First-principles data

With DFT-r2SCAN, we obtain for a Zn atom (bonded to 4 O; 3.37 Å from the defect) at interstitial H (charge +1; as a hydroxyl; nearest metals Zn at 2.5 Å, Zn at 2.5 Å, In at 2.8 Å, Zn at 3.4 Å and In at 3.5 Å) in a-InGaZnO$_4$ (low density, 5.53 g/cc) (remark: not checked against measurements; a learned potential made the glass; without the cell's charged background, about 0.2 eV higher per unit of positive charge; with the core hole its sign may differ) an initial-state zinc 1s core-electron binding energy minus its mean value in the film without defects of 0.61 eV and a defect-induced initial-state shift in the Zn 1s binding energy of the same atom of 0.09 eV.